Simulation summary

Within HSE06 ΔSCF on r2SCAN+rVV10 geometries, a Zr atom (in C2H7NOZr; bonded to O and N, and to 3 O of the surface) of the adsorbed product of the step (O)2Zr(NMe2)2* + H2O → (O)2Zr(NMe2)(OH)* + HNMe2 (earlier: Zr(NMe2)4 binds at O-H and loses NMe2 as HNMe2, then the grafted group loses NMe2 as HNMe2 to another O-H) on surface-hydroxylated m-ZrO2(-111) (4.5 OH_br/nm²) (coverage 0.75 × 10¹⁴ cm⁻²) (remark: its lab check passed, but had no case like this; its calibration, in a metal, may not carry over; the product may have lower forms; less sure for a transition metal in a compound) is found to have a Zr 3d5/2 binding energy (referenced to the vacuum level of the adsorbate-free surface, calibrated to one measured line) of 185.74 eV.